DFT results

| crystal | symmetry | system | method | remark | result |
|---|---|---|---|---|---|
| Cd6S4SeTe | P1, #1 | substitutional Mn impurity at the Cd site (Mn_{Cd}) (next to 2 S, 1 Se and 1 Te), 1/12 substitution | PBEsol | - | net spin magnetic moment per cell 5 μ_B; largest local magnetic moment (spin contribution) 4.137 μ_B |
| Ba3O9SrTa2 | P-3m1, #164 | substitutional Ni impurity at the Ta site (Ni_{Ta}), 1/4 substitution | optPBE-vdW | - | net spin magnetic moment per cell 1 μ_B; largest local magnetic moment (spin contribution) 0.175 μ_B |
| Ga3VZn3 | R-3m, #166 | neutral vanadium-on-Zn antisite defect, 28-atom simulation cell | PBEsol | doubtful | net spin magnetic moment per cell 0.182 μ_B |
| Se2Te | - | substitutional Bi impurity at the Te site (Bi_{Te}) in a sheet, 1/12 substitution | HSEsol | - | net spin magnetic moment per cell 1 μ_B; largest local magnetic moment (spin contribution) 0.442 μ_B |
| Al2CNOSc | R-3m, #166 | substitutional Cl impurity at the O site (Cl_{O}), 1/8 substitution | r²SCAN | doubtful | net spin magnetic moment per cell 0.000 μ_B; largest local magnetic moment (spin contribution) 0.000 μ_B |
| Ba3SiO5 | I4/mcm | Fe substituting for Si, 1 in 4 | vdW-DF-cx | - | net spin magnetic moment per cell 4 μ_B; largest local magnetic moment (spin contribution) 2.900 μ_B |
| C2CaCoO6 | R-3, #148 | substitutional S impurity at the O site (S_{O}), 1/24 substitution | r²SCAN+rVV10 | - | net spin magnetic moment per cell 12 μ_B; largest local magnetic moment (spin contribution) 2.681 μ_B |
| wolframite InTaO4 | P2/c | Y substituting for Ta, 1 in 4 | r²SCAN+D3(BJ)-ATM | - | net spin magnetic moment per cell 2 μ_B; largest local magnetic moment (spin contribution) 0.596 μ_B |